Simulation summary

## trigonal V2CN [P3m1, no. 156]
r2SCAN results
formation energy: -0.88 eV per atom

## tetragonal SnMnNa2Se4 [I-4, no. 82]
PBEsol results
formation energy: -0.63 eV per atom